Calculated properties

| Crystal | Case | Theory | Remark | log10 of the surface reaction rate constant relative to the adsorbed state, k in s⁻¹, T = 250 °C |
|---|---|---|---|---|
| amorphous SiO2 with 4.1 OH/nm² | reaction EtOH → OEt* + H* (by O-H scission, opening one of the surface's Si-O bonds; EtOH = ethanol), 10 Pa gas pressure, 1.45 nm² cell | transition-state theory on HSE06-D3(BJ)//r2SCAN+rVV10 | r2SCAN+rVV10 missed its lab check on sticking probabilities; a lower path may exist; one patch of a glass that a learned potential made; the slab has a lower form; with estimated vibrations | -0.2 |
| bare TiN(100) | reaction Mo(cht)(CO)3 → Mo(cht)(CO)2* + CO* (Mo(cht)(CO)3 = tricarbonyl(cycloheptatriene)molybdenum) at a full inhibitor layer of butanethiol (bound by BuSH → C4H9S* + ½ H2; 5.6 per nm²), less one molecule per cell,, 1.78 nm² cell, gas at 10 Pa | transition-state theory on optB88-vdW//r2SCAN+rVV10 | not checked against measurements; from a constrained structure, not a true saddle; the reference layer relaxed to a lower form; with estimated vibrations | -30.1 |
| amorphous HfO2 with 6.7 OH per nm² | reaction [C6H6N]* + HfCl4 → Cl* + [C6H6N]HfCl3 at a full inhibitor layer of aniline (bound by aniline + OH* → C6H6N* + H2O; 4.2 per nm²), 1.19 nm² cell, gas at 10 Pa | transition-state theory on ωB97M-V//r2SCAN+rVV10 | not checked against measurements; from a constrained structure, not a true saddle; one patch of a glass that a learned potential made; with estimated vibrations | 2.4 |
| amorphous Al2O3 with 7.2 OH/nm² | reaction O-H* + Hf(MeCp)2Me(OMe) → O-Hf(MeCp)2Me* + MeOH (Hf(MeCp)2Me(OMe) = methoxo(methyl)bis(methylcyclopentadienyl)hafnium), 10 Pa gas pressure, 2.22 nm² cell | transition-state theory on optB88-vdW//r2SCAN+rVV10 | r2SCAN+rVV10 missed its lab check on sticking probabilities; a lower path may exist; includes a rearrangement of the surface; one patch of a glass that a learned potential made; the slab has a lower form; with estimated vibrations | 8.3 |
| bare tungsten(110) | reaction HfCp2Me2 → Hf(C5H5)2Me* + Me* (HfCp2Me2 = bis(cyclopentadienyl)dimethylhafnium) at a full inhibitor layer of aniline (bound by aniline → C6H6N* + ½ H2; 2.0 per nm²), 10 Pa gas pressure, 1.48 nm² cell | transition-state theory on optB88-vdW//r2SCAN+rVV10 | not checked against measurements; from a constrained structure, not a true saddle; with estimated vibrations | -5.8 |
| bare molybdenum(110) | reaction SiH3(NiPr2) → SiH3* + NiPr2* (SiH3(NiPr2) = (diisopropylamino)silane) at a full inhibitor layer of aniline (bound by aniline → C6H6N* + ½ H2; 2.6 per nm²), 10 Pa gas pressure, 1.54 nm² cell | transition-state theory on rev-vdW-DF2//r2SCAN+rVV10 | not checked against measurements; from a constrained structure, not a true saddle; the inhibitors move aside, over an unknown barrier; with estimated vibrations | -33.1 |
| bare ruthenium(0001) | reaction MoCp2H2 → MoH(C5H5)2* + H* (MoCp2H2 = bis(cyclopentadienyl)dihydridomolybdenum), 10 Pa gas pressure, 1.01 nm² cell | transition-state theory on rev-vdW-DF2//r2SCAN+rVV10 | this method missed its lab check on sticking probabilities; a higher saddle may lie on the way; a lower path may exist; a structure isn't fully relaxed; crowded by its periodic images; the adsorbed molecule has a nearly broken bond; with estimated vibrations | -2.0 |
| non-crystalline Si3N4 with 4.3 surface NH2 and 4.3 surface NH per square nanometer | reaction [C11H19O2]* + Ru(EtCp)2 → EtCp* + [C11H19O2]Ru(EtCp) (Ru(EtCp)2 = bis(ethylcyclopentadienyl)ruthenium) at a full inhibitor layer of 2,2,6,6-tetramethyl-3,5-heptanedione (enol) (bound by Hthd + NH2* → C11H19O2* + NH3; 1.7 per nm²), 10 Pa gas pressure, 1.16 nm² cell | transition-state theory on HSE06-D3(BJ)//r2SCAN+rVV10 | not checked against measurements; from a constrained structure, not a true saddle; its edge-sharing tetrahedra may be unusually reactive; one patch of a glass that a learned potential made; the slab has a lower form; with estimated vibrations | -91.9 |